Crystal  Symmetry  Theory  Result
sodium calcium ruthenium oxide (Na2CaRuO4)  Imma  r2SCAN shifted to the HSE06 gap  long-wavelength refractive index 2.07; clamped-ion dielectric permittivity ε(∞) 4.29; n(589 nm) 2.17; long-wavelength birefringence 0.212; Δn(589 nm) 0.252; absorption threshold for vertical transitions at α = 1 μm⁻¹ 3.10 eV
TiCuIn  Cmcm  r²SCAN  calculated electronic band gap 0.0 eV